{"compound": "C dangling bond (backed by three C, a C on a Si site of the top layer) with added F near the interface of SiO2 on the polar faces of 4H-SiC (model 4)", "system": "4H-SiC(0001) Si-face/SiO₂, interface no. 1, 1.1 Å on the semiconductor side", "method": "HISS", "remark": "one site in one model; shallow levels aren't counted; a lower structure may be missing", "charge state stable throughout the bandgap of 4H-SiC [e]": 0.00}